First-principles data

formula; case; theory; remark; result
rutile TiO2 supercell (16 formula units) with 1 La and 1 Ta substituting for Ti atoms; minimum-energy configuration among those examined, no residual stress, sp. gr. P1, rutile parent-cell axes (a ≤ b); DFT (LDA); "not checked against measurements; the rutile cell is partly reconstructed; the rutile cell can't hold a distortion that may lower it"; "unit-cell edge length a 4.591 angstrom; lattice constant b 4.606 angstrom; c-axis lattice constant 2.990 angstrom; unit-cell volume per formula unit (V/Z) 31.61 Å^3; maximum deviation of the cell angles from 90° 0.9 deg"
gaseous SeCl(SMe); name: chloro(methanethiolato)selenium; B2GP-PLYP-D3(BJ)//ωB97X-D3(BJ); "not checked against measurements; spin-contaminated"; negative-ion vertical detachment energy 3.01 eV
monoclinic hafnia; nearest-neighbor v_O–N_O pair, charge +3, at a 3-fold site of O, C1 symmetry, atom: the defect's N, with 1 O and 3 Hf as neighbours; DFT-r2SCAN; -; "largest eigenvalue of the on-site force-constant matrix (all other atoms held fixed) 22.5 eV/Å²; intermediate principal value of the onsite force-constant tensor Φ_ii (all other atoms clamped) 18.0 eV/Å²; lowest eigenvalue of the single-atom Hessian (all other atoms frozen) 7.21 eV/Å²"
P-doped amorphous SiO2 (PSG) with eight Si atoms for every P atom (simulation cell Si32P4O74); one Kr atom, at rest in the lowest-energy site of one cell, centered 3.29 Å from the nearest atom of the pristine glass, shortest contact Kr–O 3.32 Å; r2SCAN+rVV10; the glass is a bond-switching model; "highest harmonic frequency of the guest (host atoms fixed) 60 cm⁻¹; 2nd highest harmonic frequency of the guest (host atoms fixed) 40 cm⁻¹; rigid-host harmonic frequency ω of guest mode 3 (in descending order of frequency) 30 cm⁻¹"
CH3NC(CH3)N adsorbed on Ru/Si-terminated CsCl-type RuSi(110); -; rev-vdW-DF2; this method missed its lab check; E_form (ref. CH4(g), NH3(g), H2(g)) 3.03 eV
H at an interstitial site in amorphous Ga-Zn oxide (Ga:Zn = 1:5 at. ratio); number of atoms: 150, sample index: 1; HSE06 (relaxed in HSE06) + transition-state theory with r2SCAN prefactors; "a learned potential made the glass; the activation energy is too high, to judge by measurements"; "log10 of the defect diffusion coefficient in cm²/s at 100 °C, with the Fermi level at the CBM and trapping at charge -1 -19.8; log10 of the defect diffusion coefficient in cm²/s at 200 °C, with the Fermi level at the CBM and trapping at charge -1 -15.7; log10 of the defect diffusion coefficient in cm²/s at 300 °C, with the Fermi level at the CBM and trapping at charge -1 -13.0; log10 of the defect diffusion coefficient in cm²/s at 400 °C, with the Fermi level at the CBM and trapping at charge -1 -11.2"
cleavage of fluorine from surface-bound SiH2F, with SiH2 and F both staying adsorbed, on CoSi2(111) terminated by silicon; -; harmonic transition-state theory on optB88-vdW//rev-vdW-DF2; the same calculation in rev-vdW-DF2 missed its lab check on barriers; "log10(k_f/s⁻¹) at 200 °C 7.9; log10(k_f/s⁻¹) at 300 °C 8.7; log10(k_f/s⁻¹) at 400 °C 9.2; log10 of the reverse rate constant in s⁻¹ at 300 °C, per site at unit coverages 9.8"
hydroxylated monoclinic ZrO2(-111) with 4.5 bridging OH nm⁻²; "MoCl5 adsorbed on a full inhibitor layer of acetic acid (bound by AcOH + OH* → C2H3O2* + H2O; 4.5 per nm²), A = 1.33 nm², P = 10 Pa"; transition-state theory on optB88-vdW//r2SCAN+rVV10; "not checked against measurements; with estimated vibrations"; log10 of the equilibrium fractional coverage of the molecular (non-dissociated) precursor state at 400 °C, ignoring its reactions -7.1
substitutional N on the O site in amorphous In-Ga-O (In:Ga = 1:5); on a threefold-coordinated O site with Ga neighbors at 1.85, 1.90 and 1.91 Å in the pristine host; DFT-HSE06; "a learned potential made the glass; not checked against measurements, and a related check on crystals missed; the RPA puts such levels lower in energy; one site in one model"; transition level (+/-) below E_c 1.62 eV
rutile cell of 8 TiO2 formula units with substitution of 2 In for Ti and 2 F for O; lowest arrangement found, stress-free, space group Amm2; r2SCAN+rVV10; not checked against measurements; "mean Ti–X distance (X = bonded atom) 1.931 angstrom; smallest nearest-neighbor distance around Ti 1.822 angstrom; effective number of nearest neighbors around Ti 5.5; largest titanium shift from the ideal position 0.28 angstrom; mean In–X distance (X = bonded atom) 2.144 angstrom; smallest nearest-neighbor distance around In 2.133 angstrom"
one Ir atom on suspended single-layer 1H-MoS2 with two vertically aligned S vacancies, one per face; -; rev-vdW-DF2 on r2SCAN+rVV10 geometries; the same calculation in r2SCAN+rVV10 missed its lab check; "binding energy at the most stable site, relative to the free atom (positive = bound) 5.59 eV; E_TS − E_free atom for penetration through the sheet -3.76 eV; energy of the most strongly bound site measured from the adatom state on the pristine sheet -2.13 eV; energy of the penetration transition state referenced to the adatom on the pristine sheet -0.30 eV"
Si(100)-(2×1):H,OH with one of each on every dimer and all OH along the same edge of the row; intact adsorbed MoO2Cl2, 0.85 nm⁻² coverage; r2SCAN on r2SCAN+rVV10 geometries; at best metastable, as a reacted form is lower; E_vac(with adsorbate) − E_vac(without adsorbate) 0.48 eV
free pair of neutral zirconium and niobium atoms; unrestricted formalism, lowest electronic state obtained; scalar-relativistic Hartree-Fock; unlike r2SCAN's; "twice the total spin projection (2S_z) at 0.35 Å 3; twice the total spin projection (2S_z) at 1.6 Å 3"
wurtzite GaN with 25% Mg and 12.5% Nb on the cation sublattice; fully relaxed, single Ga30Mg12Nb6N48 SQS, single domain; DFT (LDA); not checked against measurements; "elastic stiffness coefficient c11 (Voigt notation) 282 GPa; elastic stiffness coefficient c12 (Voigt notation) 127 GPa; elastic stiffness coefficient c13 (Voigt notation) 106 GPa; elastic stiffness coefficient c33 (Voigt notation) 257 GPa; elastic stiffness coefficient c44 (Voigt notation) 72 GPa"
gas-phase ion-pair formation e⁻ + SnMe3(CH2tBu) → SnMe3⁻ + CH2tBu⁺ (rearranged) + e⁻; -; B2GP-PLYP-D3(BJ)//ωB97X-D3(BJ); not checked against measurements; E_th (thermochemical, 0 K) 7.77 eV
amorphous In-Ga-Zn oxide (In:Ga:Zn = 1:3:2); "O atom (bonded to 1 In, 1 Ga and 2 Zn; 2.86 Å from the defect) at interstitial H (charge -1; as H on metal; nearest metals In at 1.8 Å, Ga at 2.7 Å, Ga at 2.7 Å, Zn at 2.8 Å and Zn at 2.9 Å)"; HSE06 on r2SCAN geometries; "such values missed their lab check; a learned potential made the glass; usually not the lowest form at this charge; the sign means little, as η is near 1"; NQCC C_Q for ¹⁷O 3.49 MHz